{"compound": "hydroxylated monoclinic HfO2(-111), with 2.3 terminal OH, 2.3 bridging OH and 2.3 H2O per nm²", "system": "C atom (in C2H7N, which has no bond to the surface; bonded to 3 H and N; one of 2 alike) of reacted Hf(NMe2)4 (split into C6H19HfN3 (with H from the slab, on Hf and O) and C2H7N (with H from the slab, with no bond to the surface)), coverage 0.76 per nm²", "method": "r2SCAN ΔSCF on r2SCAN+rVV10 geometries", "remark": "not checked against measurements; other products may be lower", "core-level C 1s binding-energy shift (relative to C bonded to 3 H and N in gaseous Hf(NMe2)4, a mean over 8 such atoms) [eV]": 0.31, "initial-state part of the C 1s shift (relative to C bonded to 3 H and N in gaseous Hf(NMe2)4, a mean over 8 such atoms) [eV]": 1.03, "final-state (screening) part of the C 1s shift (relative to C bonded to 3 H and N in gaseous Hf(NMe2)4, a mean over 8 such atoms) [eV]": -0.72}
{"compound": "CHCHCCHCHCHO* + O* → CHCHCCHCHCO* + OH* on Rh(100)", "method": "rev-vdW-DF2", "remark": "this method missed its lab check", "activation barrier from the separately adsorbed reactants [eV]": 1.12}
{"compound": "homogeneous gas-phase protolytic reaction between TiCl4 and PH3 producing Ti(PH2)Cl3 and HCl", "method": "CCSD(T)//ωB97X-D3(BJ)", "remark": "the same calculation in ωB97M-V missed its lab check on transition metals' reaction enthalpies", "reaction enthalpy at 298 K [kJ/mol]": 115.5}
{"compound": "Cu", "space_group": "Fm-3m", "system": "cleavage fracture on a (100) plane decorated with Ga_Cu substitutional defects, 3.92 Ga per nm² or 1 per 4 primitive cells of the plane, neutral cell, cut between atomic planes 1.79 Å apart", "method": "PBEsol on rescaled r2SCAN geometries", "remark": "the same calculation in r2SCAN missed its lab check", "change in the relaxed work of separation per Ga atom (its segregation energy from the crystal to the new surface, negative if it embrittles) [eV]": -0.44, "relative change in the relaxed work of separation (from the pure crystal's) [%]": -7.6}